Simulation summary

When SiO2 (amorphous) is measured, the electron mass is 0.5 m_e (film, tunnelling effective mass, thermally grown thin oxide, Fowler-Nordheim tunnelling). Within GGA-PBEsol, SiO2 [I-4m2] ((100) plane strained biaxially by -1.5%) is found to have a m_e* of 0.64 m_0.